Calculated properties

With r2SCANh, we obtain for Zn5Te2SSe2 (P1) (P1 order with 50% unlike pairs) (remark: doubtful: it includes the strain energy of another functional's geometry) an energy difference ΔE with respect to the P1 arrangement having 67% dissimilar-atom pairs of 1.695 meV/atom.
With DFT (PBEsol), we obtain for CuAgAl₂S₃Te (P1) (P1-type order, 50% pairs of dissimilar atoms) an energy difference ΔE with respect to the P1 arrangement having 67% dissimilar-atom pairs of 50.02 meV/atom.
Calculations on MgIn₂SeSTe₂ (Pc) with DFT-LDA (remark: doubtful: it includes the strain energy of another functional's geometry) yield an energy difference ΔE with respect to the P1 arrangement having 67% dissimilar-atom pairs of 10.93 meV/atom.
With hybrid DFT (HSE06), we obtain for AgCuGa₂Te₃Se (Cm) (remark: doubtful: it includes the strain energy of another functional's geometry) an energy difference ΔE with respect to the P1 arrangement having 67% dissimilar-atom pairs of 20.43 meV/atom.
With AM05, we obtain for CuAgAl₂S₂Te₂ (P1) (P1-type order, 58% pairs of dissimilar atoms) (remark: doubtful: it includes the strain energy of another functional's geometry) an energy difference ΔE with respect to the P1 arrangement having 67% dissimilar-atom pairs of 17.93 meV/atom.
With DFT (r2SCAN), we obtain for In5As2P2Sb (P1) (P1 order with 44% unlike pairs) an energy difference ΔE with respect to the P1 arrangement having 67% dissimilar-atom pairs of 2.248 meV/atom.